CaAgAu3P2 [Amm2] by HSE06 hybrid DFT (remark: doubtful: it includes the strain energy of another functional's geometry) -> enthalpy of mixing ΔH_mix from the P42/mnm end members CaAg₄P₂ and CaAu₄P₂ -14.65 meV atom⁻¹
Au₅Ag₃Ca₂P₄ [No. 6] by MS-B86bl (remark: doubtful: it includes the strain energy of another functional's geometry) -> enthalpy of mixing ΔH_mix from the P42/mnm end members CaAg₄P₂ and CaAu₄P₂ -21.98 meV atom⁻¹